First-principles data

We ran rev-vdW-DF2 on (CH3)2NNH2* → N(CH3)2* + NH2* on the Ir(111) surface with 1.9 (EtCp) nm⁻² preadsorbed (A = 1.61 nm²) and found that its nitrogen–nitrogen distance in the transition structure (bond being broken) is 1.83 Å, its absolute value of the transition-state imaginary frequency, frozen slab is 345 cm-1, its Bader charge on the adsorbate in the transition state (net) is 0.04 e and its zero-point vibrational energy correction to the forward reaction barrier is -0.05 eV.